With r²SCAN on r²SCAN+rVV10 geometries, we obtain for a surface Ir atom (bonded to 9 Ir, and to Zn of the adsorbate; level with the adsorbate-free surface's top heavy atom; one of 3 alike) beside reacted ZnMe2 (split into CH3Zn (on Ir) and CH3 (on Ir)) on pristine iridium (111) substrate (coverage 0.98 per nm²) (remark: other products may be lower) a net Bader charge of the iridium atom in the ground state of -0.15 e and a Bader charge on core-ionised Ir, counting the hole's positive charge of -0.30 e.